{"compound": "cubic BAs", "space_group": "F-43m, No. 216", "system": "O(As) defect, charge state +1, O relaxed off-center", "method": "DFT (PBEsol)", "remark": "from a small supercell, whose images affect the defect strongly", "on-site force constant of O (softest direction) [eV/Å²]": 5.2, "on-site force constant of O (intermediate direction) [eV/Å²]": 9.7, "on-site force constant of O (stiffest direction) [eV/Å²]": 27.6}
{"compound": "OH⁻-induced Si–Si bond breaking in SiH(OSiH3)2–SiH3 in water (cluster model for native silicon oxide)", "system": "1 M etchant, 3 more waters treated explicitly, associative channel", "method": "ωB97M-V/C-PCM//B3LYP-D4", "remark": "this method missed its lab check", "Gibbs energy of the reactant complex relative to the separated reactants (25 °C) [kJ/mol]": 47.1, "Gibbs energy of the first intermediate relative to the separated reactants (adduct, 25 °C) [kJ/mol]": -5.6, "Gibbs energy of the second transition state relative to the separated reactants (Si-Si breaks, 25 °C) [kJ/mol]": 4.0, "Gibbs energy of the second intermediate relative to the separated reactants (with the bond broken and a new group on the center, 25 °C) [kJ/mol]": -26.1, "Gibbs energy of the product complex relative to the separated reactants (25 °C) [kJ/mol]": -135.1}